First-principles data

At the PBE0-D3(BJ) level, the gas-phase reaction SnCl3(SMe) → SnCl3 + SMe (remark: not checked against measurements) shows a DH_298 (bond dissociation enthalpy) of 259.1 kJ/mol and a molar reaction entropy Δ_rS_m at 298 K and 1 bar of 163 J/(mol K).

According to CCSD(T)//PBE0-D3(BJ), the gas-phase reaction NbCl4(NHMe) → NbCl4 + NHMe (remark: not checked against measurements) has a DH_298 (bond dissociation enthalpy) of 265.7 kJ/mol.